Calculated properties

Q: What does RPBE on rescaled rev-vdW-DF2 geometries give for Pd in place of one Si atom in the top plane of the Si-terminated IrSi(011) surface (axes b < a < c) (remark: the same calculation in rev-vdW-DF2 missed its lab check on pure metals; reference state: a whole plane shifted sideways, so it may depend on the slab's size)?
A: The segregation energy ΔE_seg referenced to a like site 4.5 Å beneath the surface (negative values favour this site) is -1.27 eV.

Task: estimate the PBEsol on rescaled r²SCAN geometries (VASP) result for C on Ga's site at the coherent twin boundary on (111) in GaP [F-43m] (a rotation twin, charge +1) (remark: not checked against measurements; uncertain by about 0.005 eV from the potential step across the fault).
Answer: dopant segregation energy at the site closest to the fault plane, taken from the side of the polar fault with the lower dopant energy, negative values meaning segregation is favored 0.037 eV and minimum segregation energy over sites near the planar fault, for the side of the polar fault on which the defect has the lower energy, negative if bound to the fault -0.035 eV

Task: estimate the PBEsol on rescaled r²SCAN geometries (VASP) result for Tl substituting for B at the (111) coherent twin boundary in BP (boron phosphide) [F-43m] (rotational twin, charge state 0) (remark: not checked against measurements).
Answer: E_seg at the site nearest the fault plane, negative for binding -0.226 eV

Q: What does r²SCAN+rVV10 on rescaled rev-vdW-DF2 geometries give for substitutional W at a top-layer Al site of the Al-terminated NiAl(100) surface (remark: the same calculation in rev-vdW-DF2 missed its lab check on pure metals)?
A: The segregation energy ΔE_seg referenced to a like site 5.7 Å beneath the surface (negative values favour this site) is 0.20 eV.

Q: What does rev-vdW-DF2 give for the S_Si defect 2.1 Å beneath the Sc-terminated (010) surface of ScSi (c shortest, b longest axis (c < a < b)) (remark: this method missed its lab check on pure metals; run without spin, though it may be magnetic; reference state: run without spin, though it may be magnetic)?
A: The segregation energy ΔE_seg referenced to a like site 5.4 Å beneath the surface (negative values favour this site) is -0.31 eV.

Task: estimate the r²SCAN+rVV10 on rescaled rev-vdW-DF2 geometries result for the H_Si defect 3.1 Å beneath the Ni-terminated (100) surface of δ-Ni2Si (b < a < c, H at the edge of the vacancy, including the vacancy formation energy) (remark: the same calculation in rev-vdW-DF2 missed its lab check on pure metals).
Answer: segregation energy ΔE_seg referenced to a like site 3.5 Å beneath the surface (negative values favour this site) 0.33 eV

Q: What does DFT-r2SCAN give for substitutional Pt solute on the Zr site at the (0001) deformation fault (I2) in Zr (zirconium) [P6_3/mmc] (remark: not checked against measurements)?
A: The E_seg at the site nearest the fault plane, negative for binding is -0.045 eV and the segregation energy at the lowest-energy site near the fault (negative = bound) is -0.276 eV.

Q: What does RPBE on r²SCAN geometries give for substitutional Mn solute on the Re site at the (0001) deformation fault (I2) in Re (rhenium) [P6_3/mmc] (remark: not checked against measurements; this method finds another magnetic state)?
A: The E_seg at the site nearest the fault plane, negative for binding is -0.109 eV.

Q: What does RPBE on rescaled rev-vdW-DF2 geometries give for substitutional Zr at the Co site 0.1 Å below the Co/Si-terminated CoSi(100) surface (remark: the same calculation in rev-vdW-DF2 missed its lab check on pure metals)?
A: The segregation energy ΔE_seg referenced to a like site 4.3 Å beneath the surface (negative values favour this site) is -2.54 eV.

Task: estimate the PBEsol on r²SCAN geometries result for Fe on Os's site at the I2 stacking fault on (0001) in Os [P63/mmc] (remark: not checked against measurements; this method finds another magnetic state).
Answer: E_seg at the site nearest the fault plane, negative for binding 0.022 eV

Task: estimate the DFT-r2SCAN result for substitutional Co solute on the Hf site at the (0001) deformation fault (I2) in Hf (hafnium) [P6_3/mmc] (remark: not checked against measurements; a lower structure may be missing).
Answer: E_seg at the site nearest the fault plane, negative for binding -0.125 eV and segregation energy at the lowest-energy site near the fault (negative = bound) -0.147 eV

Task: estimate the DFT-r2SCAN result for Ni substituting for Al at the (110) antiphase boundary in RhAl (rhodium aluminide) [Pm-3m] (1/2[1-11] translation, with the structure then moved off ideal parallel to the fault plane) (remark: not checked against measurements).
Answer: E_seg at the site nearest the fault plane, negative for binding 0.333 eV and segregation energy at the lowest-energy site near the fault (negative = bound) 0.248 eV

Q: What does RPBE on r²SCAN geometries give for Os on Ru's site at the coherent twin boundary on (10-11) in Ru [P63/mmc] (remark: not checked against measurements)?
A: The E_seg at the tighter in-plane site of the fault, negative for binding is 0.010 eV.

Q: What does PBEsol on r²SCAN geometries give for niobium on the titanium sublattice at the γ_us configuration for (10-10) slip by 1/3[-12-10] in Ti (titanium) [P6_3/mmc] (remark: not checked against measurements)?
A: The E_seg at the site nearest the fault plane, negative for binding is -0.223 eV.

Q: What does RPBE on rescaled r²SCAN geometries (VASP) give for Pt substituting for Ag at the (111) coherent twin boundary in Ag (elemental silver) [Fm-3m] (remark: not checked against measurements)?
A: The E_seg at the site nearest the fault plane, negative for binding is 0.014 eV and the segregation energy at the lowest-energy site near the fault (negative = bound) is 0.008 eV.